Calculated properties

formula	symmetry	system	method	remark	result
Ba₂VO₂F₅	P-1	free carriers (electrons)	HSE06 + spin-orbit coupling	The electrons are so heavy that they may hop rather than move in bands, which the calculation assumes	absolute Seebeck coefficient S(T = 900 K) at doping level N = 1e+18 cm⁻³ -821 μV K⁻¹; absolute Seebeck coefficient S(T = 900 K) at doping level N = 1e+19 cm⁻³ -622 μV K⁻¹; absolute Seebeck coefficient S(T = 900 K) at doping level N = 1e+20 cm⁻³ -424 μV K⁻¹; absolute Seebeck coefficient S(T = 900 K) at doping level N = 1e+21 cm⁻³ -222 μV K⁻¹
rubidium strontium orthophosphate	Pnma	hole carriers	r2SCAN + spin-orbit coupling	-	absolute Seebeck coefficient S(T = 900 K) at doping level N = 1e+18 cm⁻³ 841 μV K⁻¹; absolute Seebeck coefficient S(T = 900 K) at doping level N = 1e+19 cm⁻³ 643 μV K⁻¹; absolute Seebeck coefficient S(T = 900 K) at doping level N = 1e+20 cm⁻³ 445 μV K⁻¹; absolute Seebeck coefficient S(T = 900 K) at doping level N = 1e+21 cm⁻³ 249 μV K⁻¹
BaCuScTeSe₂	Cmcm	free carriers (electrons)	r2SCAN + spin-orbit coupling	The undoped crystal's own electrons and holes change the coefficient by 10 μV/K or more up to 10¹⁸ per cm³ at 600 K and up to 10¹⁹ at 900 K, and the second set's often at heavier doping and lower temperature too. Those values, of which some even have their sign reversed, hang on the gap, and on giving electrons and holes the same relaxation time. r2SCAN usually makes a gap too narrow. HSE06 gives these bands a gap of 0.93 eV	absolute Seebeck coefficient S(T = 900 K) at doping level N = 1e+18 cm⁻³ 21 μV K⁻¹; absolute Seebeck coefficient S(T = 900 K) at doping level N = 1e+19 cm⁻³ -276 μV K⁻¹; absolute Seebeck coefficient S(T = 900 K) at doping level N = 1e+20 cm⁻³ -242 μV K⁻¹; absolute Seebeck coefficient S(T = 900 K) at doping level N = 1e+21 cm⁻³ -93 μV K⁻¹
C₁₀H₆CaN₄O₄	I4₁/amd	free carriers (electrons)	r2SCAN + spin-orbit coupling	-	absolute Seebeck coefficient S(T = 900 K) at doping level N = 1e+18 cm⁻³ -788 μV K⁻¹; absolute Seebeck coefficient S(T = 900 K) at doping level N = 1e+19 cm⁻³ -590 μV K⁻¹; absolute Seebeck coefficient S(T = 900 K) at doping level N = 1e+20 cm⁻³ -391 μV K⁻¹; absolute Seebeck coefficient S(T = 900 K) at doping level N = 1e+21 cm⁻³ -193 μV K⁻¹
hexagonal Rb3Sb	P63/mmc	electrons	r2SCAN + spin-orbit coupling	The undoped crystal's own electrons and holes change the coefficient by 10 μV/K or more up to 10¹⁸ per cm³ at 600 K and up to 10¹⁹ at 900 K, and the second set's often at heavier doping and lower temperature too. Those values hang on the gap, and on giving electrons and holes the same relaxation time. r2SCAN usually makes a gap too narrow. HSE06 gives these bands a gap of 0.59 eV	absolute Seebeck coefficient S(T = 900 K) at doping level N = 1e+18 cm⁻³ -213 μV K⁻¹; absolute Seebeck coefficient S(T = 900 K) at doping level N = 1e+19 cm⁻³ -193 μV K⁻¹; absolute Seebeck coefficient S(T = 900 K) at doping level N = 1e+20 cm⁻³ -90 μV K⁻¹
hexagonal Rb₃Bi	-	free carriers (electrons)	r2SCAN + spin-orbit coupling	The undoped crystal's own electrons and holes change the coefficient by 10 μV/K or more up to 10¹⁸ per cm³ at 300 K, up to 10¹⁹ at 600 K and up to 10¹⁹ at 900 K, and the second set's often at heavier doping and lower temperature too. Those values hang on the overlap, and on giving electrons and holes the same relaxation time. r2SCAN can close a real gap. HSE06 gives these bands no gap	absolute Seebeck coefficient S(T = 900 K) at doping level N = 1e+18 cm⁻³ -80 μV K⁻¹; absolute Seebeck coefficient S(T = 900 K) at doping level N = 1e+19 cm⁻³ -81 μV K⁻¹; absolute Seebeck coefficient S(T = 900 K) at doping level N = 1e+20 cm⁻³ -73 μV K⁻¹
cubic perovskite rubidium lead trichloride	-	hole carriers	r2SCAN + spin-orbit coupling	-	absolute Seebeck coefficient S(T = 900 K) at doping level N = 1e+18 cm⁻³ 420 μV K⁻¹; absolute Seebeck coefficient S(T = 900 K) at doping level N = 1e+19 cm⁻³ 231 μV K⁻¹; absolute Seebeck coefficient S(T = 900 K) at doping level N = 1e+20 cm⁻³ 94 μV K⁻¹
SrBi₂ZrO₆	R3	hole carriers	HSE06 + spin-orbit coupling	The holes are so heavy that they may hop rather than move in bands, which the calculation assumes	absolute Seebeck coefficient S(T = 900 K) at doping level N = 1e+18 cm⁻³ 803 μV K⁻¹; absolute Seebeck coefficient S(T = 900 K) at doping level N = 1e+19 cm⁻³ 604 μV K⁻¹; absolute Seebeck coefficient S(T = 900 K) at doping level N = 1e+20 cm⁻³ 406 μV K⁻¹; absolute Seebeck coefficient S(T = 900 K) at doping level N = 1e+21 cm⁻³ 203 μV K⁻¹
Cd3ZnO4	P-43m	holes	r2SCAN + spin-orbit coupling	The undoped crystal's own electrons and holes change the coefficient by 10 μV/K or more up to 10¹⁹ per cm³ at 300 K, up to 10²⁰ at 600 K and up to 10²⁰ at 900 K, and the second set's often at heavier doping and lower temperature too. Those values, of which some even have their sign reversed, hang on the gap, and on giving electrons and holes the same relaxation time. r2SCAN usually makes a gap too narrow. HSE06 gives these bands a gap of 1.21 eV	absolute Seebeck coefficient S(T = 900 K) at doping level N = 1e+18 cm⁻³ -95 μV K⁻¹; absolute Seebeck coefficient S(T = 900 K) at doping level N = 1e+19 cm⁻³ -71 μV K⁻¹; absolute Seebeck coefficient S(T = 900 K) at doping level N = 1e+20 cm⁻³ 232 μV K⁻¹; absolute Seebeck coefficient S(T = 900 K) at doping level N = 1e+21 cm⁻³ 235 μV K⁻¹
2H-tungsten(IV) telluride	-	free carriers (electrons)	HSE06 + spin-orbit coupling	-	absolute Seebeck coefficient S(T = 900 K) at doping level N = 1e+18 cm⁻³ -562 μV K⁻¹; absolute Seebeck coefficient S(T = 900 K) at doping level N = 1e+19 cm⁻³ -521 μV K⁻¹; absolute Seebeck coefficient S(T = 900 K) at doping level N = 1e+20 cm⁻³ -327 μV K⁻¹; absolute Seebeck coefficient S(T = 900 K) at doping level N = 1e+21 cm⁻³ -140 μV K⁻¹
RbNa₂BO₃	Pmmn	hole carriers	HSE06 + spin-orbit coupling	-	absolute Seebeck coefficient S(T = 900 K) at doping level N = 1e+18 cm⁻³ 792 μV K⁻¹; absolute Seebeck coefficient S(T = 900 K) at doping level N = 1e+19 cm⁻³ 594 μV K⁻¹; absolute Seebeck coefficient S(T = 900 K) at doping level N = 1e+20 cm⁻³ 396 μV K⁻¹; absolute Seebeck coefficient S(T = 900 K) at doping level N = 1e+21 cm⁻³ 203 μV K⁻¹
La2OS2	P21/c	electrons	HSE06 + spin-orbit coupling	-	absolute Seebeck coefficient S(T = 900 K) at doping level N = 1e+18 cm⁻³ -764 μV K⁻¹; absolute Seebeck coefficient S(T = 900 K) at doping level N = 1e+19 cm⁻³ -565 μV K⁻¹; absolute Seebeck coefficient S(T = 900 K) at doping level N = 1e+20 cm⁻³ -367 μV K⁻¹; absolute Seebeck coefficient S(T = 900 K) at doping level N = 1e+21 cm⁻³ -170 μV K⁻¹